First-principles data

## MoZrTi<sub>2</sub>C<sub>4</sub> (space group C2/m)
PET-OMat-S (machine-learned potential) results
V/N: 10.9 Å3/atom

## Fe<sub>3</sub>YB<sub>4</sub>O<sub>12</sub> (space group R32), at 16 GPa
hybrid DFT (HSE06) results
magnetic moment: 0.75 μB per atom